clean (110) surface of molybdenum, reaction C11H19O2* + H2 → Hthd + H* at a full inhibitor layer of 2,2,6,6-tetramethyl-3,5-heptanedione (enol) (bound by Hthd → C11H19O2* + ½ H2; 1.3 per nm²), supercell area of 1.54 nm² | RPBE//r2SCAN+rVV10 (remark: r2SCAN+rVV10 missed its lab check on layers' densities and losses; a bond of the adsorbed molecule is much longer than in the gas; a higher saddle may lie on the way) | activation barrier from the adsorbed state 1.12 eV
bare Ru(10-10), reaction [C6H6N]* + MoCl5 → Cl* + [C6H6N]MoCl4* at a full inhibitor layer of aniline (bound by aniline → C6H6N* + ½ H2; 3.3 per nm²), 0.92 nm² cell | rev-vdW-DF2//r2SCAN+rVV10 (remark: not checked against measurements; its electronic state is in doubt; r2SCAN+rVV10's magnetism here may be an artefact; the adsorbed precursor is ionized, so this holds only at about one per cell) | activation barrier from the adsorbed state 0.72 eV
bare Cu(111), reaction Ta(NtBu)(NMe2)3 → Ta(NtBu)(NMe2)2* + NMe2* (Ta(NtBu)(NMe2)3 = (tert-butylimido)tris(dimethylamido)tantalum), 1.48 nm² cell | r2SCAN+rVV10 (remark: this method missed its lab check on barriers) | activation barrier from the adsorbed state 0.64 eV | energy of the transition state with respect to the separated reactants -1.39 eV
hydroxylated rutile SnO2(110) surface, terminal OH density 4.7 nm⁻² and bridging OH density 4.7 nm⁻², reaction O-H* + HfCl4 → O-HfCl3* + HCl, supercell area of 1.29 nm² | r2SCAN+rVV10 (remark: this method missed its lab check on barriers; sensitive to the slab's thickness) | activation barrier from the adsorbed state 0.88 eV | energy of the transition state with respect to the separated reactants -1.03 eV
amorphous SiO2 with 4.1 OH per nm², reaction C7H5O2* + H* → PhCOOH at a full inhibitor layer of benzoic acid (bound by PhCOOH + OH* → C7H5O2* + H2O; 3.4 per nm²), 1.45 nm² cell | r2SCAN+rVV10 (remark: this method missed its lab check on layers' densities and losses; an unconfirmed saddle; one patch of a glass that a learned potential made; the slab has a lower form) | barrier height 0.90 eV | largest barrier from a minimum on the path itself 0.98 eV
AlN(0001), with NH2 on three in four of the top Al atoms and NH3 on the rest, carrying the product of Ru(PhEt)(Et-chd) → Ru(PhEt)* + Et-chd, reaction Ru(PhEt)* + H2 → Ru(H2)* + PhEt (with the co-reactant's H-H bond parted), 1.00 nm² cell | rev-vdW-DF2//r2SCAN+rVV10 (remark: not checked against measurements; a higher saddle may lie on the way; a lower path may exist; includes a rearrangement of the surface; the polar slab has an unscreened field; the precursor's own reaction is doubtful) | activation barrier from the adsorbed state 0.95 eV
hydroxylated ZrO2(-111) in the monoclinic phase, with 4.5 bridging OH/nm², reaction Ru(C6H6)(chd) → Ru(C6H6)* + chd (Ru(C6H6)(chd) = (benzene)(1,3-cyclohexadiene)ruthenium), supercell area of 1.33 nm² | r2SCAN+rVV10 (remark: this method missed its lab check on barriers; a lower path may exist) | activation barrier from the adsorbed state 2.10 eV | energy of the transition state with respect to the separated reactants 1.11 eV
m-HfO2(-111) with surface hydroxyls present as bridging OH (2.3 nm⁻²) and terminal OH (2.3 nm⁻²), reaction Ru(tmm)(CO)3 → RuC7H6O3* (in which the surface's O-H bond parts; Ru(tmm)(CO)3 = tricarbonyl(trimethylenemethane)ruthenium), supercell area of 1.31 nm² | optB88-vdW//r2SCAN+rVV10 (remark: r2SCAN+rVV10 missed its lab check on barriers) | activation barrier from the adsorbed state 0.68 eV | energy of the transition state with respect to the separated reactants -0.22 eV
amorphous Si3N4 with 4.3 NH2 and 4.3 NH per nm², reaction N-H* + Ni(dmap)2 → N-Ni(dmap)* + Hdmap (Ni(dmap)2 = bis(1-dimethylamino-2-propoxo)nickel), 2.33 nm² cell | optB88-vdW//r2SCAN+rVV10 (remark: r2SCAN+rVV10 missed its lab check on barriers; a lower, reacted state exists; a structure isn't fully relaxed; its edge-sharing tetrahedra may be unusually reactive; its electronic state is in doubt; one patch of a glass that a learned potential made; the slab has a lower form) | activation barrier from the adsorbed state 1.18 eV
clean (110) surface of tungsten, reaction C7H18NSi* → CH2* + C6H16NSi* at a full inhibitor layer of (diethylamino)trimethylsilane (bound by SiMe3(NEt2) → SiC7H18N* + ½ H2; 2.0 per nm²), supercell area of 1.48 nm² | optB88-vdW//r2SCAN+rVV10 (remark: r2SCAN+rVV10 missed its lab check on layers' densities and losses) | barrier height 0.08 eV
amorphous MoO3 with 4.1 OH per nm² (a model of molybdenum's native oxide), carrying the product of O-H* + Ru(C6H6)(chd) → O-Ru(C6H6)(chd·H)*, reaction Ru(C6H6)(chd·H)* + H2 → Ru(chd·H)(H2)* + C6H6, supercell area of 1.46 nm² | optB88-vdW//r2SCAN+rVV10 (remark: not checked against measurements; a lower path may exist; from a constrained structure, not a true saddle; its electronic state is in doubt; one patch of a glass that a learned potential made; the precursor's own reaction is doubtful) | activation barrier from the adsorbed state 1.31 eV | energy of the transition state with respect to the separated reactants 1.16 eV
amorphous Al2O3 with 7.2 OH/nm², reaction C7H5O2* + H* → PhCOOH at a full inhibitor layer of benzoic acid (bound by PhCOOH + OH* → C7H5O2* + H2O; 4.5 per nm²), supercell area of 1.11 nm² | ωB97M-V//r2SCAN+rVV10 (remark: r2SCAN+rVV10 missed its lab check on layers' densities and losses; one patch of a glass that a learned potential made; the saddle may be that of another motion; the slab has a lower form) | barrier height 1.18 eV
amorphous WO3 with 4.1 OH per nm² (a model of tungsten's native oxide), carrying the product of O-H* + Mo(NMe2)4 → O-Mo(NMe2)3* + HNMe2, reaction Mo(NMe2)3* + H2 → MoH(NMe2)2* + HNMe2, 1.46 nm² cell | HSE06-D3(BJ)//r2SCAN+rVV10 (remark: not checked against measurements; one patch of a glass that a learned potential made; the precursor's own reaction is doubtful) | activation barrier from the adsorbed state 1.03 eV | energy of the transition state with respect to the separated reactants 0.93 eV | ΔEr for forming the adsorbed products from the non-interacting reactants -0.25 eV | ΔE_rxn (separated reactants → separated products) 0.77 eV | by-product desorption energy 1.03 eV
a-Ta2O5 (4.7 OH/nm²) bearing O-MoH(C5H5)2* formed by O-H* + Cp2MoH2 → O-MoH(C5H5)2* + H2, reaction MoH(C5H5)2* + H2 → MoH2(C5H5)2* + H* (with that H on an atom that held the fragment, and then MoC10H12 leaves to the gas), supercell area of 1.27 nm² | ωB97M-V//r2SCAN+rVV10 (remark: not checked against measurements; a lower path may exist; one patch of a glass that a learned potential made; the precursor's own reaction is doubtful; the slab has a lower form) | activation barrier from the adsorbed state 1.11 eV | energy of the transition state with respect to the separated reactants 1.01 eV
NH2/H-terminated Si(100)-(2×1) (one of each per dimer, all NH2 on the same side of the dimer row), reaction MoCl5 → MoCl5* (in which the surface's Si-Si bond parts), supercell area of 1.18 nm² | HSE06-D3(BJ)//r2SCAN+rVV10 (remark: r2SCAN+rVV10 missed its lab check on barriers; includes a rearrangement of the surface; its electronic state is in doubt; the adsorbed molecule has a nearly broken bond) | activation barrier from the adsorbed state 2.15 eV
wurtzite CoO(0001) with 5.7 bridging OH per nm² (a model of cobalt's native oxide), reaction O-H* + HfCp(NMe2)3 → O-Hf(NMe2)3* + CpH (HfCp(NMe2)3 = (cyclopentadienyl)tris(dimethylamido)hafnium), 1.40 nm² cell | HSE06-D3(BJ)//r2SCAN+rVV10 (remark: r2SCAN+rVV10 missed its lab check on barriers; a higher saddle may lie on the way; a lower path may exist; includes a rearrangement of the surface) | activation barrier from the adsorbed state 0.97 eV
bare C54-TiSi2(001), reaction C2H3O2* + H2 → AcOH + H* at a full inhibitor layer of acetic acid (bound by AcOH → C2H3O2* + H*; 3.2 per nm²), 1.57 nm² cell | RPBE//r2SCAN+rVV10 (remark: r2SCAN+rVV10 missed its lab check on layers' densities and losses; other bonds change too; the saddle covers only part of the step; the slab has a lower form) | activation barrier from the adsorbed state 0.79 eV | energy of the transition state with respect to the separated reactants 0.82 eV | largest barrier from a minimum on the path itself 0.68 eV
TiN(111) ending in a complete oxygen layer at the would-be nitrogen sites, with every third O atom bonded to H, reaction O-H* + Hf(MeCp)2Me(OMe) → O-Hf(MeCp)2Me* + MeOH (Hf(MeCp)2Me(OMe) = methoxo(methyl)bis(methylcyclopentadienyl)hafnium), supercell area of 1.62 nm² | r2SCAN+rVV10 (remark: this method missed its lab check on barriers; the saddle may be that of another motion) | activation barrier from the adsorbed state 1.96 eV | energy of the transition state with respect to the separated reactants 0.65 eV
amorphous TiO2 with 4.1 OH per nm², carrying the product of O-H* + MoOCl4 → O-MoOCl3* + HCl, reaction MoOCl3* + H2 → MoHOCl2* + HCl, 1.46 nm² cell | optB88-vdW//r2SCAN+rVV10 (remark: not checked against measurements; an unconfirmed saddle; one patch of a glass that a learned potential made) | activation barrier from the adsorbed state 0.78 eV | energy of the transition state with respect to the separated reactants 0.70 eV
H-passivated Ge(100)-2×1 with each dimer atom bonded to one H, reaction aniline → NHPh* + H* (by N-H scission), supercell area of 1.28 nm² | ωB97M-V//r2SCAN+rVV10 (remark: r2SCAN+rVV10 missed its lab check on barriers) | activation barrier from the adsorbed state 1.20 eV | energy of the transition state with respect to the separated reactants 0.74 eV
Si0.5Ge0.5(100)-(2×1), with one H on each dimer atom, reaction Si-H* + MoF6 → Si-MoF5* + HF, 1.22 nm² cell | HSE06-D3(BJ)//r2SCAN+rVV10 (remark: r2SCAN+rVV10 missed its lab check on barriers; a higher saddle may lie on the way; a structure isn't fully relaxed; an electron probably moves on adsorption; its electronic state is in doubt; one random arrangement of the alloy) | activation barrier from the adsorbed state 0.70 eV
Cu2O(100) with 5.6 bridging OH per nm² (a model of copper's native oxide), carrying the product of MoCp2H2 → MoH(C5H5)2* + H*, reaction MoH(C5H5)2* + H2 → MoH2(C5H5)* + CpH, supercell area of 1.43 nm² | rev-vdW-DF2//r2SCAN+rVV10 (remark: not checked against measurements) | activation barrier from the adsorbed state 1.99 eV | energy of the transition state with respect to the separated reactants 1.90 eV | ΔEr for forming the adsorbed products from the non-interacting reactants 0.51 eV | ΔE_rxn (separated reactants → separated products) 1.56 eV | by-product desorption energy 1.05 eV
bare TiC(100), reaction RuO4 → RuO2* + O* + O*, 1.21 nm² cell | r2SCAN+rVV10 (remark: this method missed its lab check on barriers; a structure isn't fully relaxed; the path was followed in a higher electronic state) | activation barrier from the adsorbed state 1.07 eV | energy of the transition state with respect to the separated reactants -3.34 eV | largest barrier from a minimum on the path itself 1.47 eV
clean (111) surface of platinum, reaction Ru(EtCp)(NC4H4) → C11H12NRu* + H* (by C-H scission; Ru(EtCp)(NC4H4) = (ethylcyclopentadienyl)(pyrrolyl)ruthenium), supercell area of 1.07 nm² | rev-vdW-DF2//r2SCAN+rVV10 (remark: r2SCAN+rVV10 missed its lab check on barriers; a lower, reacted state exists; its electronic state is in doubt) | activation barrier from the adsorbed state 0.22 eV